At the MACE-MPA-0 (machine-learned potential) level, Cd1 Se2 Te2 Zn3 (space group P-4m2, tetragonal) shows a min. optical phonon freq. at Γ (imag. as negative) of 32.75 cm-1. At the PBE level, HfO2 (space group P42/nmc) (-1% biaxial strain in the (001) plane) shows a min. optical phonon freq. at Γ (imag. as negative) of 80.46 cm-1. According to PBEsol, Al1 Ga1 In2 O6 (space group P-6m2, hexagonal) has a min. optical phonon freq. at Γ (imag. as negative) of 87.40 cm-1, a one-third of the trace of the high-frequency dielectric tensor of 4.232, a long-wavelength index of refraction (isotropic average) of 2.057 and a birefringence Δn (ne − no) of -0.022. At the PET-MAD-S 1.6 (machine-learned potential) level, Au1 C1 N1 S1 (space group P6_3mc, hexagonal) shows a min. optical phonon freq. at Γ (imag. as negative) of -63.81 cm-1. According to PBEsol, Ga5P4As (space group I-4) has a min. optical phonon freq. at Γ (imag. as negative) of 102.7 cm-1, a one-third of the trace of the high-frequency dielectric tensor of 11.11 and a long-wavelength index of refraction (isotropic average) of 3.332. At the SevenNet-0 (machine-learned potential) level, F5 O1 Pb2 (space group C2/m, monoclinic) shows a min. optical phonon freq. at Γ (imag. as negative) of 30.19 cm-1. According to MACE-MPA-0 (machine-learned potential), BaPbHf2O6 (space group Pm) has a min. optical phonon freq. at Γ (imag. as negative) of -33.18 cm-1. According to LDA, ScInN2 (space group R-3m) has a min. optical phonon freq. at Γ (imag. as negative) of 137.3 cm-1. At the PBE level, Ga1 In1 N2 (space group P-4m2, tetragonal) shows a min. optical phonon freq. at Γ (imag. as negative) of 144.0 cm-1. According to MACE-MPA-0 (machine-learned potential), As5 Ga5 In1 Sb1 (space group P3m1, trigonal) has a min. optical phonon freq. at Γ (imag. as negative) of 29.51 cm-1. According to PBEsol, Ga7AlN8 (space group P-4m2) has a min. optical phonon freq. at Γ (imag. as negative) of 87.44 cm-1 and a one-third of the trace of the high-frequency dielectric tensor of 5.794. At the PBE+D3 level, trigonal Te (space group P3221) shows a min. optical phonon freq. at Γ (imag. as negative) of 82.28 cm-1.